Computed values

| compound | method | remark | ΦBp [eV] |
|---|---|---|---|
| LuTi–a-ZrO2 interface | r²SCAN with HSE06 band edges | a learned potential made the glass; doubtful | 4.36 |